1. Sn2TeS (Pmn21), temperature: 900, bands: hse06, carriers: holes, doping: 19: r2SCAN's bands fitted to HSE06's (with spin-orbit coupling) HSE06 band gap of the underlying bands, including spin–orbit coupling 0.81 eV
2. Ca₃Sb₂ (P-3m1), temperature: 900, bands: hse06, carriers: holes, doping: 19: r2SCAN's bands fitted to HSE06's (with spin-orbit coupling) HSE06 band gap of the underlying bands, including spin–orbit coupling 1.40 eV